{"compound": "In2 cluster on Ta(110)", "system": "minimum-energy surface-parallel geometry", "method": "r2SCAN+rVV10", "r_min(In-In) within the cluster [angstrom]": 2.99, "d_min(Ta_surf) [angstrom]": 2.88, "Σq_Bader over the cluster atoms [e]": -0.29, "sum of the Hirshfeld spin moments of the cluster atoms [μ_B]": 0.0, "E_adh, frozen free-cluster reference (positive = bound) [eV]": 5.10}